| Compound | Space group | System | Functional | Work function φ [eV] |
|---|---|---|---|---|
| Sr2LaMg9 | R-3m | (10-11) surface, ending in Mg over 2 Mg, Mg and 2 Mg | r²SCAN | 3.66 |
| Ba4Y2Cu5FeO14 | Cmmm | (110) slab, top layer O, then O and YFe | r²SCAN | 5.47 |
| MnNi4 | I4/m | (110) surface, ending in Mn over Ni | r²SCAN | 3.71 |
| Fe2CoGa | F-43m | (110) surface, ending in Fe2CoGa over Fe2CoGa | r²SCAN | 4.66 |
| PrRe4Si2 | Cmmm | (010) surface, ending in half a plane of Pr over Si | r²SCAN | 2.15 |
| L12 VPt3 | - | (110) slab, top layer a half layer of VPt, then 2 Pt | r²SCAN | 4.76 |
| ZrTa2C | Cmmm | (110) surface, ending in Ta over C | r²SCAN | 3.76 |
| silver rhodium fluoride AgRhF6 | P-1 | (10-1) slab, top layer F, then 2 F | r²SCAN | 7.98 |
| silver copper tin selenide Ag2CuSnSe4 | I-4 | (001) slab, top layer AgCu, then 2 Se | r²SCAN+rVV10 | 5.08 |
| platinum tin sulfide PtSnS | Pca21 | (120) slab, top layer Pt, then Sn2S2 | r²SCAN | 4.93 |
| CaPt5 | P6/mmm | (0001) surface, ending in 3 Pt over CaPt2 | r²SCAN | 5.56 |
| lanthanum rhodium arsenide LaRhAs | I41md | (101) slab, top layer La, then Rh | r²SCAN | 2.59 |